First-principles data

With r²SCAN, we obtain for Hf on Si's site next to Mg on Si's site in β-Si3N4 [P63/m] (charge 0, C1 symmetry) a mean distance from Mg to 3 N neighbours (for the defect's Mg) of 1.916 Å and a net spin moment of 0 μB.